crystal; space group; system; functional; remark; result
theta-Al2O3; C2/m; vacancy of Al, on the Al site with 4 O neighbours at a mean 1.77 Å, net spin 2 μB at charge -1 and 1 μB at charge -2, in a metastable form at charge -2; DD-r²SCAN; such values missed their lab check; "Franck–Condon energy EFC in final charge state -1, from the ground-state geometry of initial charge state -2 1.59 eV; HR factor, q = -1, starting at the q = -2 geometry 23; effective phonon energy at charge -1, -1/-2 configuration coordinate 63 meV; Franck–Condon energy EFC in final charge state -2, from the ground-state geometry of initial charge state -1 1.60 eV; HR factor, q = -2, starting at the q = -1 geometry 22; effective phonon energy at charge -2, -1/-2 configuration coordinate 68 meV"
clean monoclinic HfO₂(001) surface; -; "surface Hf atom (bonded to 6 O; 0.9 Å below the adsorbate-free surface's top heavy atom) beside reacted SiHMe3 (split into C3H9Si (on Hf and O) and H (on Hf)), adsorbed at an areal density of 0.95/nm²"; r²SCAN+rVV10; "the surface is metastable, as it has a lower form; other products may be lower"; "shortest Hf–O bond length 2.04 angstrom; longest Hf–O bond 2.28 angstrom"
a-InGaZnO (In:Ga:Zn = 2:3:1); -; "Zn atom (bonded to 3 O; to 4 O without the defect; 2.92 Å from the defect) at an O vacancy (charge 0; the missing O was bonded to 2 Ga and 1 Zn; nearest metals Ga at 0.9 Å, Ga at 2.0 Å, Zn at 2.2 Å, Zn at 2.9 Å and Ga at 3.2 Å)"; r2SCAN meta-GGA; "such values missed their lab check; a learned potential made the glass; includes a lasting rearrangement of the glass"; "⁶⁷Zn C_Q 46.4 MHz; EFG tensor asymmetry 0.11"
the gas-phase protolysis Pt(CH3)(NH2)(cod) + NH3 → Pt(NH2)2(cod) + CH4; -; cod: 1,5-cyclooctadiene; ωB97M-V//ωB97X-D3(BJ); this method missed its lab check on transition metals' reaction enthalpies; "molar reaction enthalpy ΔrH at T = 298 K 1.0 kJ mol⁻¹; molar Gibbs energy change on reaction at 100 °C and a pressure of 1 bar 8.8 kJ mol⁻¹; molar Gibbs energy change on reaction at 200 °C and a pressure of 1 bar 10.8 kJ mol⁻¹; molar Gibbs energy change on reaction at 300 °C and a pressure of 1 bar 12.7 kJ mol⁻¹; molar Gibbs energy change on reaction at 400 °C and a pressure of 1 bar 14.6 kJ mol⁻¹"